First-principles data

Lu-doped wurtzite AlN with Lu on 41.7% of cation sites, σ = 0, Al<sub>28</sub>Lu<sub>20</sub>N<sub>48</sub> SQS (one configuration), homogeneous P reversal, wurtzite → h-BN-like → inverted wurtzite
functional: HSE06 on r2SCAN+rVV10 geometries
computed energy gap (at the transition state): 2.5 eV

bilayer of WSSe (Se-W-S from the bottom) on MoSSe (S-Mo-Se from the bottom) in AbA BaB stacking, sites labeled bottom to top, uppercase for anions and lowercase for cations, strained to the same lattice parameter
functional: optB86b-vdW
remark: not checked against measurements
computed energy gap: 1.3 eV

anatase TiO2 with 3 Ge for Ti in 8 formula units, one quasi-random cell, stress-free, space group P2
functional: HSE06 on r2SCAN+rVV10 geometries
remark: not checked against measurements
computed energy gap: 4.0 eV

layered hexagonal (held flat) GaN with Lu on 41.7% of the cation sites, stress-free, one quasi-random Ga28Lu20N48 cell
functional: r2SCAN+rVV10
remark: the same calculation in HSE06 missed its lab check
computed energy gap (counting any defect levels): 1.5 eV

layered hexagonal phase of Al<sub>0.67</sub>Sc<sub>0.33</sub>N with a boron cation fraction of 8.33%, constrained to stay flat, in-plane cell vectors of the wurtzite phase's (0001) plane scaled by -3% biaxial strain, one special quasi-random Al<sub>28</sub>Sc<sub>16</sub>B<sub>4</sub>N<sub>48</sub> cell
functional: LDA
remark: the same calculation in HSE06 missed its lab check
computed energy gap (counting any defect levels): 1.8 eV

monoclinic Y:ZrO<sub>2</sub> (space group P21/c) with 6.25% Y on the cation sublattice, 1.56% compensating vacancies on the O sublattice and sequential dopant filling of adjacent cation layers perpendicular to the polar phase's c axis, variable-cell relaxation to zero stress, Zr<sub>30</sub>Y<sub>2</sub>O<sub>63</sub> supercell
functional: r2SCAN+rVV10
remark: not checked against measurements
computed energy gap (counting any defect levels): 4.0 eV

parallel-stacked HfS<sub>2</sub> (top)/GaS (bottom) bilayer in the AbbA CaB configuration, sites labeled bottom to top, uppercase for anions and lowercase for cations, strained to the same lattice parameter
functional: HSE06 on r2SCAN+rVV10 geometries
remark: not checked against measurements
computed energy gap: 1.7 eV

In-doped wurtzite GaN with In on 33.3% of cation sites, (0001) layer under equibiaxial strain of +3%, one Ga<sub>32</sub>In<sub>16</sub>N<sub>48</sub> special quasi-random cell, domain-wall-free polarity inversion through the h-BN-like layered structure
functional: HSE06 on r2SCAN+rVV10 geometries
computed energy gap (at the transition state): 2.0 eV

Pca2₁ ZrO<sub>2</sub> with 18.8% Yb on cation sites, compensated by vacancies on 4.69% of O sites, cell and ions relaxed to zero stress, single Zr<sub>26</sub>Yb<sub>6</sub>O<sub>61</sub> SQS cell
functional: PBEsol
remark: not checked against measurements; the polar phase is strongly distorted; 4f levels left out
computed energy gap (counting any defect levels): 3.6 eV

r-TiO<sub>2</sub> (rutile phase), (101) film at 25% of the full misfit strain on RuO<sub>2</sub>, space group P21/c
functional: DD-PBE0 on r2SCAN+rVV10 geometries
remark: not checked against measurements
computed energy gap: 3.0 eV

r-TiO<sub>2</sub> (rutile phase), coherent (101) epilayer on MoO<sub>2</sub> substrate, SG P1
functional: r2SCAN+rVV10
remark: not checked against measurements
computed energy gap: 2.5 eV

anatase TiO2 with 2 La for Ti and 2 interstitial H in 8 formula units, lowest arrangement found, stress-free, space group P-1
functional: r2SCAN+rVV10
remark: not checked against measurements; the anatase cell is partly reconstructed
computed energy gap: 3.0 eV